compound & system & theory & remark & result \\
\hline
oxidative attack of Br$_2$ on the Zn–S bond of the Zn(OH)(H$_2$O)$_2$–SH cluster model of ZnS in water & 3 further explicit waters, etchant at 1 mol/L, multistep oxidation & PBE0-D3(BJ)/SMD//B3LYP-D4 & this method missed its lab check; includes the metal's uptake of water; the metal may hold too few waters & complexation free energy at 25 °C (reactant complex minus separated reactants) -2.2 kJ/mol; relative Gibbs energy of TS1 (S-Br formation, 25 °C, separated reactants taken as zero) 4.4 kJ/mol; G(INT1) − G(separated reactants), intact bond, metal with no new group other than water, 25 °C -57.4 kJ/mol; ΔG of INT2 relative to the separated reactants (bond intact, oxidant cleaved, no new non-water ligand on the metal, 25 °C) -150.4 kJ/mol; Gibbs energy of the third intermediate relative to the separated reactants (with the bond whole and a new group other than water on the metal after the oxidant has split, 25 °C) -171.6 kJ/mol; free energy of the Zn–S bond-breaking transition state TS4 relative to the isolated reactants at 25 °C -120.8 kJ/mol \\
reaction of aqueous HF and H$_3$O⁺ with the B(NH$_2$)$_2$–NHB(NH$_2$)$_2$ cluster (BN model) breaking the B–N bond & 3 further explicit waters, etchant at 1 mol/L, its parts already together, associative path & ωB97M-V/SMD//B3LYP-D4 & this method missed its lab check & complexation free energy at 25 °C (reactant complex minus separated reactants) -43.8 kJ/mol; relative Gibbs energy of TS1 (B-F formation, 25 °C, separated reactants taken as zero) -21.8 kJ/mol; G$_{rel}$ of the 1st intermediate (adduct, T = 25 °C, referenced to separated reactants) -72.2 kJ/mol; relative Gibbs energy of TS2 (hydrogen transfer, 25 °C, separated reactants as zero) -63.3 kJ/mol; Gibbs free energy change from the separated reactants to the second intermediate, an adduct, at 25 °C -106.0 kJ/mol; Gibbs energy ΔG at 25 °C of the third intermediate (an adduct) referenced to infinitely separated reactants -54.3 kJ/mol \\
aqueous-phase hydrolysis of the Si-N linkage by water in the Si(CH$_3$)$_2$(NH$_2$)-NHSiH$_3$ cluster representing SiCN & 3 further explicit waters, in pure water, associative path & ωB97M-V/SMD//B3LYP-D4 & this method missed its lab check & complexation free energy at 25 °C (reactant complex minus separated reactants) 17.5 kJ/mol; ΔG of the adduct intermediate with respect to the separate reactants at 25 °C 6.1 kJ/mol; ΔG$_{TS2}$ (Si-N breaking + 2 H transfers, T = 25 °C, relative to the free reactants) 49.9 kJ/mol; Gibbs free energy of the product complex relative to the separated reactants at 25 °C -15.8 kJ/mol \\
OH⁻-mediated scission of the Si–As bond in SiF$_3$–AsH$_2$ in water (Si:As cluster model) & 3 further explicit waters, etchant at 1 mol/L, associative path & LC-ωPBE-D3(BJ)/SMD//B3LYP-D4 & this method missed its lab check & complexation free energy at 25 °C (reactant complex minus separated reactants) 36.4 kJ/mol; G$_{rel}$ of the 1st intermediate (adduct, T = 25 °C, referenced to separated reactants) -66.7 kJ/mol; G$_{rel}$(TS2) at 25 °C (Si–As bond rupture, isolated reactants = 0) -11.9 kJ/mol; G(INT2) − G(separated reactants) at 25 °C (bond broken, new group on the center) -25.2 kJ/mol; relative Gibbs energy of IM3 at 25 °C (bond broken, new group bound to the center, separated reactants = 0) -13.4 kJ/mol; Gibbs free energy of the product complex relative to the separated reactants at 25 °C -141.2 kJ/mol \\
reaction in which peracetic acid oxidizes the Si–Ge bond of the SiGe model cluster SiF$_3$–Ge(GeH$_3$)$_3$ in water & 3 further explicit waters, etchant at 1 mol/L, multistep oxidation & r2SCAN-D4/SMD//B3LYP-D4 & this method missed its lab check & complexation free energy at 25 °C (reactant complex minus separated reactants) 25.8 kJ/mol; first transition-state free energy with respect to infinitely separated reactants (silicon–oxygen bond formation and hydrogen transfer, 25 °C) 30.9 kJ/mol; G$_{rel}$ of the 1st intermediate (adduct, T = 25 °C, referenced to separated reactants) 14.3 kJ/mol; free energy of the second transition state (formation of the Si–O bond) relative to the isolated reactants at 25 °C 43.0 kJ/mol; Gibbs free energy change from the separated reactants to the second intermediate, an adduct, at 25 °C 10.4 kJ/mol; Gibbs energy of the third transition state relative to the separated reactants (Ge-O forms, Si-Ge breaks and O-O breaks, 25 °C) 3.4 kJ/mol \\
aqueous-phase hydrolysis of the Si-O linkage by water in the SiF$_3$-OSiH$_3$ cluster representing SiO$_2$ & 6 further explicit waters, in pure water, associative path & PBE0-D3(BJ)/SMD//B3LYP-D4 & this method missed its lab check & complexation free energy at 25 °C (reactant complex minus separated reactants) 27.4 kJ/mol; G$_{rel}$ of the 1st intermediate (adduct, T = 25 °C, referenced to separated reactants) -0.9 kJ/mol; relative Gibbs energy of TS2 (hydrogen transfer, 25 °C, separated reactants as zero) -0.3 kJ/mol; Gibbs free energy change from the separated reactants to the second intermediate, an adduct, at 25 °C -4.2 kJ/mol; Gibbs free energy of the product complex relative to the separated reactants at 25 °C 3.8 kJ/mol \\
the aqueous cleavage of the Si-Si bond of Si(SiH3)2F-SiH3 (a cluster model of silicon) by water (helped by NH3) & 3 further explicit waters, etchant at 1 mol/L, associative path & ωB97M-V/SMD//B3LYP-D4 & this method missed its lab check & complexation free energy at 25 °C (reactant complex minus separated reactants) 19.2 kJ/mol; first transition-state free energy with respect to infinitely separated reactants (silicon–oxygen bond formation and hydrogen transfer, 25 °C) 28.9 kJ/mol; G$_{rel}$ of the 1st intermediate (adduct, T = 25 °C, referenced to separated reactants) 19.2 kJ/mol; Gibbs free energy of TS2 (Si–Si bond cleavage) relative to the separated reactants at 25 °C 45.7 kJ/mol; G(INT2) − G(separated reactants) at 25 °C (bond broken, new group on the center) 44.5 kJ/mol; Gibbs free energy of the product complex relative to the separated reactants at 25 °C -82.3 kJ/mol \\
aqueous Si-Ge scission with NH$_2$O⁻ as the etching species (SiH(GeH$_3$)(OH)-GeH$_3$ cluster for SiGe) & 3 further explicit waters, etchant at 1 mol/L, associative path & PBE0-D3(BJ)/SMD//B3LYP-D4 & this method missed its lab check & complexation free energy at 25 °C (reactant complex minus separated reactants) -26.3 kJ/mol; first transition-state free energy with respect to infinitely separated reactants (silicon–oxygen bond formation and hydrogen transfer, 25 °C) 16.5 kJ/mol; G$_{rel}$ of the 1st intermediate (adduct, T = 25 °C, referenced to separated reactants) -7.9 kJ/mol; G$_{rel}$(TS2) at 25 °C (Si–Ge bond rupture, isolated reactants = 0) 0.7 kJ/mol; G(INT2) − G(separated reactants) at 25 °C (bond broken, new group on the center) -17.0 kJ/mol; Gibbs energy ΔG of transition state 3 (hydrogen transfer step) with respect to infinitely separated reactants at 25 °C -9.2 kJ/mol \\
the aqueous cleavage of the Si-N bond of Si(CH3)3-NHSiH3 (a cluster model of SiCN) by two HF & 3 further explicit waters, etchant at 1 mol/L, its parts already together, associative path & PBE0-D3(BJ)/SMD//B3LYP-D4 & this method missed its lab check & complexation free energy at 25 °C (reactant complex minus separated reactants) 11.9 kJ/mol; first transition-state free energy with respect to infinitely separated reactants (silicon–fluorine bond formation and hydrogen transfer, 25 °C) 40.3 kJ/mol; ΔG of the adduct intermediate with respect to the separate reactants at 25 °C 24.3 kJ/mol; Gibbs free energy of the product complex relative to the separated reactants at 25 °C -30.2 kJ/mol \\
the aqueous cleavage of the Sn-O bond of Sn(OH)3-OSn(OH)3 (a cluster model of SnO2) by HO2⁻ (keeping its O-O bond) & 3 further explicit waters, etchant at 1 mol/L, a path on which the metal first binds the new group & LC-ωPBE-D3(BJ)/SMD//B3LYP-D4 & this method missed its lab check; includes the metal's uptake of water; the metal may hold too few waters; forms with a further bridge, which can be much lower, were left out & complexation free energy at 25 °C (reactant complex minus separated reactants) -121.5 kJ/mol; relative Gibbs energy of TS1 (Sn-O formation, 25 °C, separated reactants taken as zero) -114.6 kJ/mol; relative Gibbs energy of intermediate 1 (bond intact, new group other than H2O on the metal center, 25 °C, separated reactants = 0) -141.0 kJ/mol; ΔG(IM2) relative to isolated reactants (bond unbroken, new metal-bound group other than H₂O, T = 25 °C) -130.6 kJ/mol; Gibbs free energy of the product complex relative to the separated reactants at 25 °C -100.2 kJ/mol \\
aqueous-phase hydrolysis of the Si-O linkage by water in the Si(OH)F$_2$-OSiH$_3$ cluster representing SiO$_2$ & 1 further explicit water, in pure water, associative path & DLPNO-CCSD(T)/CBS//B3LYP-D4 plus ωB97M-V/SMD solvation & this method missed its lab check & complexation free energy at 25 °C (reactant complex minus separated reactants) 12.5 kJ/mol; relative Gibbs energy of TS1 (Si-O formation, 25 °C, separated reactants taken as zero) 34.4 kJ/mol; G$_{rel}$ of the 1st intermediate (adduct, T = 25 °C, referenced to separated reactants) 34.7 kJ/mol; relative Gibbs energy of TS2 (hydrogen transfer, 25 °C, separated reactants as zero) 76.1 kJ/mol; Gibbs free energy change from the separated reactants to the second intermediate, an adduct, at 25 °C 68.4 kJ/mol; Gibbs energy ΔG at 25 °C of the third intermediate (an adduct) referenced to infinitely separated reactants 50.3 kJ/mol \\
aqueous-phase scission of the silicon–nitrogen bond in Si(OH)$_3$-N(CH$_3$)SiH$_3$ (a molecular model for SiCN) by the F⁻ ion & 3 further explicit waters, etchant at 1 mol/L, associative path & r2SCAN-D4/SMD//B3LYP-D4 & this method missed its lab check & complexation free energy at 25 °C (reactant complex minus separated reactants) 5.9 kJ/mol; relative Gibbs energy of TS1 (Si-F formation, 25 °C, separated reactants taken as zero) 44.5 kJ/mol; G$_{rel}$ of the 1st intermediate (adduct, T = 25 °C, referenced to separated reactants) 29.7 kJ/mol; relative Gibbs energy of TS2 (hydrogen transfer, 25 °C, separated reactants as zero) 48.4 kJ/mol; Gibbs free energy change from the separated reactants to the second intermediate, an adduct, at 25 °C 38.8 kJ/mol; Gibbs energy ΔG of transition state 3 (hydrogen transfer step) with respect to infinitely separated reactants at 25 °C 40.2 kJ/mol \\